| Compound | Symmetry | System | Functional | Remark | Result |
|---|---|---|---|---|---|
| OH⁻-mediated Si–Ge bond scission in the SiGe model cluster SiH2(GeH3)-GeH3 in water | - | 1 further explicit water, etchant at 1 mol/L, associative path | ωB97M-V/C-PCM//B3LYP-D4 | this method missed its lab check; the change with temperature is unreliable; with so few waters the barrier may be far off; ωB97M-V's barriers for Ge and SiGe are far above those from measured etch rates | common logarithm of the transition-state theory (TST) rate per bond per second in 1 molar etchant at 80 °C 7.2 |
| Al8SbAs7 | F-43m, cubic | C substitutional on Al (C(Al)), ordered-alloy host, Wyckoff position 16e, coordinated by 3 As and 1 Sb (mean bond length 2.49 Å), elemental reservoirs | hybrid DFT (HSE06) | not checked against measurements | formation energy (E_F = E_g/2) 4.86 eV; stable charge state q at midgap E_F 1 e; ΔE_f(q = +1) with the Fermi energy at the VBM 4.03 eV; ΔE_f(q = 0) with the Fermi energy at the VBM 5.27 eV; ΔE_f(q = -1) with the Fermi energy at the VBM 6.89 eV |
| cleavage of the silicon–bromine bond by aqueous F⁻ on a halogen-etched silicon surface modeled as a Si(SiH3)3–Br cluster | - | with 6 extra explicit water molecules and 1 M etchant, via an associative route | ωB97M-V/SMD//B3LYP-D4 | this method missed its lab check; the change with temperature is unreliable; rough, as its top isn't a saddle | Gibbs free energy barrier at 80 °C (largest rise from the reactants or any preceding minimum) 30.1 kJ/mol; common logarithm of the transition-state theory (TST) rate per bond per second in 1 molar etchant at 80 °C 8.4 |
| gaseous GeEtCl | - | name: chloro(ethyl)germanium | G0W0@ωB97X-D3(BJ)//ωB97X-D3(BJ) | - | E_B of occupied level 1 (numbered from the HOMO, degenerate levels grouped) 9.0 eV; E_B of occupied level 2 (numbered from the HOMO, degenerate levels grouped) 11.5 eV; E_B of occupied level 3 (numbered from the HOMO, degenerate levels grouped) 11.9 eV; E_B of occupied level 4 (numbered from the HOMO, degenerate levels grouped) 13.0 eV; E_B of occupied level 5 (numbered from the HOMO, degenerate levels grouped) 13.5 eV; E_B of occupied level 6 (numbered from the HOMO, degenerate levels grouped) 14.7 eV |
| Ni-terminated δ-Ni2Si(100) with subsurface interstitial S | - | axis order b < a < c, 1.9 nm⁻² of S, most stable site (depth 2.15–4.3 Å) | BEEF-vdW on rescaled rev-vdW-DF2 geometries | the same calculation in rev-vdW-DF2 missed its lab check on pure metals; the clean slab may be magnetic; a host atom moved far off its site; metastable, as a structure with a displaced host atom lies over 1 eV lower | absorption energy E_abs (S from gaseous H2S minus H2, negative values exothermic) 4.10 eV |
| B_C near the 4H-SiC(11-20)/SiO2 interface | - | 2.2 Å on the 4H-SiC side of interface 1 | DFT (r2SCAN) | one site in one model; a metastable level in HSE06; includes a wider rearrangement of the stack; the same calculation in HSE06 missed its lab check | thermodynamic transition level ε(+1/0) relative to the 4H-SiC valence band maximum 0.77 eV; thermodynamic transition level ε(0/-1) relative to the 4H-SiC valence band maximum 0.73 eV |
| zinc-blende InP | - | Mn substitutional on In (Mn(In)), charge -1, spin 5/2, about Td symmetry, nucleus: In with 4 P at 2.54 to 2.57 Å, 4.14 Å from the atom with the most spin, mean of 12 alike | DD-PBE0 on HSE06 geometries | - | ∫(ρ↑ − ρ↓) dV over the atom's Voronoi cell 0.013 electrons |
| the reaction Si2H6* → 2 SiH3* on Ni/Si-terminated NiSi(111) precovered with 8.6 CO per nm² | - | 1.16 nm² cell | optB88-vdW//rev-vdW-DF2 | the same calculation in rev-vdW-DF2 missed its lab check on clean surfaces' barriers; the saddle has no imaginary mode on a rigid slab; the surface itself rearranges; the layer rearranges into a higher form than its reference, and a lower one may exist; DFT didn't follow the whole path; it binds differently on the clean surface | transition-state energy relative to that on the clean surface, both referenced to the gas phase 1.40 eV |
| CdTe | F-43m, cubic | S_Te at the Te core of the 30° Shockley partial dislocation, 1/6⟨112⟩ Burgers vector, ⟨110⟩ line direction, (111) glide plane, lowest-energy core among those tried, defects 18.5 Å apart along the line | DFT (r2SCAN) | - | d_min(S–X) in bulk, X = any neighboring atom, charge state 0 2.60 Å; Lowdin charge of S, bulk defect in charge state 0 -1.10 e; bulk defect relaxation volume (q = 0) -22.9 Å³ |
| N_O point defect close to the interface of amorphous HfO2 on amorphous InGa3Zn2O8 | - | interface 1, depth 5.5 Å into a-HfO2, 4 hafnium neighbors | hybrid DFT (HSE06) | one site in one model | total spin magnetisation in charge state 0 1 Bohr magnetons; distance from the N atom to its nearest bonded neighbor, Hf, in the 0 charge state 2.115 Å; q_IAO(N), charge state 0 -0.69 e; maximum Hirshfeld spin moment on a single atom (N), charge state 0 0.76 Bohr magnetons |
| alpha-Al2O3 | - | Ca–Zr complex (Ca(Al)–Zr(Al)), charge state +1, total spin 1/2, approximate point group C1 | hybrid DFT (HSE06) | - | total spin population on the Al atoms -0.02 electrons; total spin population on the Ca atoms 0.02 electrons; total spin population on the O atoms 1.00 electrons; total spin population on the Zr atoms 0.00 electrons |
| o-Hf0.5Zr0.5O2(100) on a-SiO2 | - | O atom (bonded to 1 Si at 1.65 Å, 1 Hf at 2.08 Å and 1 Zr at 2.31 Å; 3.2 Å from the defect's centre; 0.9 Å into the orthorhombic Hf0.5Zr0.5O2 from the interface) at an O vacancy (charge +2; 1.9 Å into the amorphous SiO2 from the interface) in a stack | PBEsol ΔSCF on HSE06 geometries | atoms' shifts narrowly missed their lab check; one small model of the interface; the alloy is an ordered stand-in; includes a wider rearrangement of the stack; atoms move off their sites; the defect has rebonded away from its first site | defect-induced shift in the O 1s binding energy of the same atom 1.30 eV; O 1s initial-state shift referenced to the same atom without the defect 0.68 eV; final-state component of the O 1s CLS vs. the same atom in the defect-free cell 0.62 eV |
| the aqueous cleavage of the Si-Ge bond of SiF3-Ge(GeH3)3 (a cluster model of SiGe) by HF | - | 3 further explicit waters, etchant at 1 mol/L, associative path | ωB97M-V/SMD//B3LYP-D4 | this method missed its lab check | electronic energy of the entrance-channel complex relative to the separated-reactant asymptote -25.3 kJ/mol; electronic energy of TS1 (Si–F bond formation and H transfer) relative to the separated reactants -22.3 kJ/mol; electronic energy change from the separated reactants to the first intermediate (adduct) -57.5 kJ/mol; electronic energy of the second transition state (Si–Ge bond breaking) with respect to the isolated reactants 18.0 kJ/mol; E_el(INT2, bond cleaved, new group on the center) − E_el(separated reactants) 8.5 kJ/mol; electronic energy of the third transition state relative to the separated reactants, Si-O forms and H transfer 13.5 kJ/mol |
| bare ZrO2(-111) (monoclinic) | - | reaction TiCl4 → TiCl3* + Cl* (dissociative adsorption), in-plane supercell area of 1.33 nm² | r²SCAN+rVV10 | - | product bond length r(Ti–O) for the newly formed bond 1.78 Å; product bond length r(Cl–Zr) for the newly formed bond 2.92 Å |
| SiHCl3* → SiHCl2* + Cl* on Br-precovered, Si-terminated Mo3Si(110) (7.4 Br/nm²) | - | in-plane cell area 1.35 nm² | optB88-vdW//rev-vdW-DF2 | the same calculation in rev-vdW-DF2 missed its lab check on clean surfaces' barriers; the barrier may be too high, as the path starts above the reactants' lowest state; the layer rearranges into a higher form than its reference, and a lower one may exist; a lower path may have been missed | activation energy (E_a) relative to the adsorbed reactant state 2.33 eV; E_TS relative to the gas-phase reactant 1.89 eV |
| rearranged form of amorphous InGaZnO4 with OH | - | recoil ejection of Ga from the surface, kick along the outward normal to the Ga atom, which has 4 Ga-O bonds to the surface and lies 1.74 Å below the highest atom, 1.16 nm² cell at 0 K, one trajectory after a recoil of 16.41 eV | r²SCAN molecular dynamics | a learned potential made the glass | atomic-sphere magnetic moment of the Ga at t = 8.04 fs 0.00 Bohr magnetons; atomic-sphere magnetic moment of the Ga at t = 16.53 fs 0.00 Bohr magnetons; atomic-sphere magnetic moment of the Ga at t = 24.02 fs 0.00 Bohr magnetons; atomic-sphere magnetic moment of the Ga at t = 34.52 fs 0.32 Bohr magnetons; atomic-sphere magnetic moment of the Ga at t = 45.02 fs 0.04 Bohr magnetons; atomic-sphere magnetic moment of the Ga at t = 57.02 fs 0.01 Bohr magnetons |
| Si-I | - | Ga–S complex (Ga(Si)–S(Si)), total magnetic moment 0 μB for q = +1 and 1 μB for q = 0 | DD-r²SCAN | such barriers missed their lab check, and real ones can be far lower | Marcus electron-capture barrier, q = +1 0.24 eV |
| (100)-oriented Si0.5Ge0.5 with a bare surface (tilted dimers, p(2×2) superstructure) | - | surface Ge atom (bonded to 3 Si, and to C of the adsorbate; 0.6 Å below the adsorbate-free surface's top heavy atom) beside intact adsorbed CO2, adsorbate coverage of 0.82 per nm² | r²SCAN+rVV10 | one random arrangement of the alloy | d_min(Ge–Si) 2.38 Å; length of the longest germanium–silicon bond 2.40 Å; d(Ge–C_ads) 2.08 Å |
| hydroxylated m-HfO2 (-111) with 2.3/nm² terminal OH and 2.3/nm² bridging OH, subsequently modified by replacing OH with F (4.6/nm²) | - | recoil ejection of Hf from the surface, kick along the outward normal to the Hf atom, which has 5 Hf-O and 2 Hf-F bonds to the surface and lies 1.19 Å below the highest atom, 1.31 nm² cell at 0 K, one trajectory after a recoil of 22.85 eV, the departing fragment being the kicked atoms with any ligands that hung on them, less any that have broken away | r²SCAN molecular dynamics | - | maximum restoring force on the departing fragment 8.53 eV/Å; Δz of the departing fragment at the maximum restoring force 2.02 Å |
| pristine (111) facet of Pt | - | ordered monolayer of the thiol C2H6S (R-SH → RS* + ½ H2, R = ethyl), molecules packed at 4.28 per nm², 2 to a cell | optB88-vdW on rev-vdW-DF2 geometries | not checked against measurements; noisy by about 0.05 eV | bare-surface work function Φ_0 5.99 eV |
| amorphous Ga-Zn oxide (Ga:Zn = 2:1) | - | O atom (bonded to 2 Ga and 1 Zn; 3.78 Å from the defect) at interstitial H (charge -1; as a hydroxyl; nearest metals Ga at 2.5 Å, Zn at 2.5 Å, Zn at 2.5 Å, Zn at 2.6 Å and Ga at 2.7 Å) | HSE06 on r²SCAN geometries | such values missed their lab check; a learned potential made the glass; metals trap two of the electrons; includes a lasting rearrangement of the glass | nuclear quadrupole coupling constant C_Q of ¹⁷O 5.31 MHz |
| otherwise hydrogen-covered germanium (001)-(2×1) surface | - | reaction SiHCl3(g) → SiHCl2* + Cl* (dissociative adsorption; SiHCl2 goes to the Ge atom and Cl to the Ga atom) at the two atoms of one dimer (bare Ge and bare Ga), A = 2.56 nm² per surface cell | HSE06-D3(BJ)//r²SCAN+rVV10 with a ωB97M-V cluster correction | r2SCAN+rVV10 missed its lab check on barriers | activation barrier from the adsorbed state 0.87 eV; apparent activation energy (TS relative to the separated reactants) 0.21 eV; overall barrier height, largest energy difference between any state and a later, higher one 0.87 eV |
| Al(C2H5)3 adsorbate on the Al-terminated θ-CuAl2(001) surface carrying 1.1 hfac nm⁻² | - | 1.83 nm² cell, hfac: hexafluoroacetylacetonate | rev-vdW-DF2 | the surface itself rearranges | Bader net charge Q_ads -0.22 e; change in work function due to adsorption 0.02 eV; highest harmonic vibrational frequency of the adsorbate 3017 1/cm |
| gaseous HfCl3(NC4H8) | - | name: trichloro(pyrrolidino)hafnium | binary-encounter-Bethe (BEB) theory on G0W0 levels//ωB97X-D3(BJ) | not checked against measurements | σ_max (total electron-impact ionization) 27.2 Å²; electron energy at which the ionization cross section peaks 72 eV |